Calculated properties

At the r2SCAN ΔSCF on HSE06 geometries level, a Zr atom (bonded to 6 O at 1.99 to 2.61 Å and 1 Cl at 3.13 Å; bonded to the added Cl; 1.5 Å into the orthorhombic Hf0.5Zr0.5O2 from the interface) at an O vacancy with added Cl (charge +3; 0.5 Å into the amorphous SiO2 from the interface) in a stack of orthorhombic Hf0.5Zr0.5O2(100) on amorphous SiO2 (remark: atoms' shifts narrowly missed their lab check; one small model of the interface; the alloy is an ordered stand-in) shows a ΔE$_B$(Zr 3d) relative to the mean defect-free o-Hf$_{0.5}$Zr$_{0.5}$O$_2$ line of 0.97 eV.

According to HSE06 ΔSCF, a Zr atom (bonded to 6 O at 2.00 to 2.40 Å and 1 Al at 3.20 Å; 2.0 Å from the defect's centre; 0.4 Å into the amorphous ZrO2 from the interface) at an O vacancy (charge +1; spin moment 1 μB; 0.5 Å into the amorphous Al2O3 from the interface) in a stack of amorphous ZrO2 on amorphous Al2O3 (remark: atoms' shifts narrowly missed their lab check; one small model of the interface; the mean of any spin-split line) has a Zr 3d binding energy shift relative to the average inside the defect-free amorphous ZrO$_2$ of 0.02 eV.

According to HSE06 ΔSCF on r2SCAN geometries, a pair made of oxygen-site chlorine and oxygen-site fluorine in monoclinic zirconia (charge 0, on the O site with 3 Zr at 2.05 to 2.16 Å, atom: Zr with 5 O at 2.11 to 2.26 Å, 1 F at 2.32 Å and 1 Cl at 2.46 Å, 2.3 Å from the defect) (remark: such values missed their lab check, which had only other elements) has a binding-energy shift of the Zr 3d photoemission peak from its position in the defect-free material of -2.68 eV.